GaN, (Sc(Ga) + V(N)) complex, in its lowest form at each charge
functional: DD-r²SCAN
remark: the spin is unsure; not checked against measurements
relaxation volume (charge -1, Fermi level at the valence band top): 3.5 Å³
relaxation volume (charge -1, Fermi level at the conduction band bottom): -2.5 Å³
slope of the formation energy with tensile biaxial strain in the (001) plane (charge -1, Fermi level at the valence band top): -23 meV/%
slope of the formation energy with tensile strain under uniaxial stress along [100] (charge -1, Fermi level at the valence band top, minimum over orientations): -40 meV/%
slope of the formation energy with tensile strain under uniaxial stress along [100] (charge -1, Fermi level at the valence band top, maximum over orientations): 8 meV/%

the gas-phase ligand exchange Rh(hfac)(CO)2 + Si2H6 → RhH(CO)2 + CF3C(O)CHC(CF3)OSiH2SiH3, hfac: hexafluoroacetylacetonate
functional: ωB97X-D3(BJ)
transition-state entropy at 298 K and 1 bar (relative to the separated reactants, singlet path, step 2 of 2): -167.9 J/(mol K)
zero-point contribution to the transition-state enthalpy (relative to the separated reactants, singlet path, step 2 of 2): 1.9 kJ/mol